Q: What does rev-vdW-DF2//r2SCAN+rVV10 give for a neutral Sn atom on Ge's site in bare Ge(001)-(2×1) surface, biaxial strain −3.0% (surface supercell of 1.20 nm²) (remark: r2SCAN+rVV10 missed its lab check)?
A: The segregation energy from layer 9 to the surface layer, negative if favorable is -0.62 eV, the second-layer (first subsurface layer) segregation energy, referenced to the ninth layer, negative if favourable is -0.30 eV, the segregation energy from layer 9 to layer 3 (between dimer rows), negative if favorable is -0.22 eV, the segregation energy to the 4th atomic layer from the 9th, between the dimer rows (negative = energetically favored) is -0.10 eV and the segregation energy from the ninth to the sixth atomic layer, negative if favourable is -0.07 eV.

Task: estimate the rev-vdW-DF2//r2SCAN+rVV10 result for a neutral S atom on C's site in H-terminated C(001)-2×1 diamond (surface supercell of 1.01 nm²) (remark: r2SCAN+rVV10 missed its lab check; a carrier lies partly on the slab's underside; its electronic state is in doubt).
Answer: segregation energy from layer 9 to the surface layer, negative if favorable -7.24 eV, segregation energy from layer 9 to layer 3 (between dimer rows), negative if favorable -2.19 eV, segregation energy to the 4th atomic layer from the 9th, between the dimer rows (negative = energetically favored) -1.39 eV, segregation energy from the ninth to the fourth atomic layer (under a dimer row), negative if favourable -0.06 eV, segregation energy from the ninth to the sixth atomic layer, negative if favourable -0.21 eV and ΔE_seg (ninth layer to top layer, H of that site removed as ½ H2), negative if favourable -7.40 eV

Q: What does r2SCAN+rVV10 give for a neutral Te atom on Si's site in bromine-terminated Si(001)-2×1 surface (surface supercell of 2.36 nm²) (remark: this method missed its lab check)?
A: The segregation energy from layer 9 to the surface layer, negative if favorable is -1.10 eV, the second-layer (first subsurface layer) segregation energy, referenced to the ninth layer, negative if favourable is -0.47 eV, the segregation energy from layer 9 to layer 3 (between dimer rows), negative if favorable is -0.03 eV, the segregation energy to the 4th atomic layer from the 9th, between the dimer rows (negative = energetically favored) is -0.13 eV, the segregation energy from the ninth to the fourth atomic layer (under a dimer row), negative if favourable is 0.02 eV and the segregation energy from the ninth to the sixth atomic layer, negative if favourable is 0.02 eV.

Task: estimate the HSE06-D3(BJ)//r2SCAN+rVV10 result for a neutral Ga atom on Si's site in bare Si(001)-(2×1) surface, biaxial strain +1.5% (surface supercell of 2.44 nm²) (remark: r2SCAN+rVV10 missed its lab check; a bare dimer is flat rather than buckled in some state; its electronic state is in doubt; may include the trapping of the dopant's carrier; on this stretched face a flat dimer may be lower).
Answer: segregation energy from layer 9 to the surface layer, negative if favorable -1.40 eV, second-layer (first subsurface layer) segregation energy, referenced to the ninth layer, negative if favourable -0.84 eV, segregation energy from layer 9 to layer 3 (between dimer rows), negative if favorable -0.50 eV, E_seg(9→3), site below a dimer row, negative = favourable -0.73 eV, segregation energy to the 4th atomic layer from the 9th, between the dimer rows (negative = energetically favored) -0.44 eV and segregation energy from the ninth to the fourth atomic layer (under a dimer row), negative if favourable -0.23 eV

Task: estimate the r2SCAN+rVV10 result for a neutral Ge atom on C's site in H-terminated C(001)-2×1 diamond (surface supercell of 1.01 nm²) (remark: this method missed its lab check).
Answer: segregation energy from layer 9 to the surface layer, negative if favorable -4.64 eV, second-layer (first subsurface layer) segregation energy, referenced to the ninth layer, negative if favourable -2.92 eV, segregation energy from layer 9 to layer 3 (between dimer rows), negative if favorable -2.31 eV, E_seg(9→3), site below a dimer row, negative = favourable 0.19 eV, segregation energy to the 4th atomic layer from the 9th, between the dimer rows (negative = energetically favored) -1.35 eV and segregation energy from the ninth to the fourth atomic layer (under a dimer row), negative if favourable 0.94 eV

Q: What does rev-vdW-DF2//r2SCAN+rVV10 give for a neutral In atom on Si's site in clean Si(001)-2×1, calculated in a cell of four dimers (1.18 nm² cell) (remark: r2SCAN+rVV10 missed its lab check; may include the trapping of the dopant's carrier)?
A: The segregation energy from layer 9 to the surface layer, negative if favorable is -1.43 eV, the second-layer (first subsurface layer) segregation energy, referenced to the ninth layer, negative if favourable is -0.77 eV, the segregation energy from layer 9 to layer 3 (between dimer rows), negative if favorable is -0.51 eV, the E_seg(9→3), site below a dimer row, negative = favourable is -0.71 eV, the segregation energy to the 4th atomic layer from the 9th, between the dimer rows (negative = energetically favored) is -0.30 eV and the segregation energy from the ninth to the fourth atomic layer (under a dimer row), negative if favourable is -0.05 eV.

Q: What does rev-vdW-DF2//r2SCAN+rVV10 give for a neutral Pb atom on Si's site in bare Si(001)-(2×1) surface, biaxial strain −1.5% (surface supercell of 2.29 nm²) (remark: r2SCAN+rVV10 missed its lab check)?
A: The segregation energy from layer 9 to the surface layer, negative if favorable is -1.93 eV, the second-layer (first subsurface layer) segregation energy, referenced to the ninth layer, negative if favourable is -0.66 eV, the segregation energy from layer 9 to layer 3 (between dimer rows), negative if favorable is -0.41 eV, the E_seg(9→3), site below a dimer row, negative = favourable is -0.34 eV, the segregation energy to the 4th atomic layer from the 9th, between the dimer rows (negative = energetically favored) is -0.32 eV and the segregation energy from the ninth to the fourth atomic layer (under a dimer row), negative if favourable is 0.03 eV.